Computed values

Ge dangling bond (backed by two Si and one Ge) with added OH near the interface of SiO2 on relaxed Si0.75Ge0.25(001), 0.9 Å into the Si0.75Ge0.25 from interface 1 / DFT (r2SCAN) (remark: one site in one model; shallow levels aren't counted; a lower structure may be missing) / stable charge across the gap of Si0.75Ge0.25 0.00 e